First-principles data

compound	symmetry	case	functional	isotropic principal value of the elastic dipole (positive if it expands the crystal) (charge +1, Fermi level at the valence band top) [eV]
diamond cubic Si	No. 227	Cu interstitial ($\mathrm{Cu_{i}}$), in its lowest form at each charge	DFT-HSE06	3.8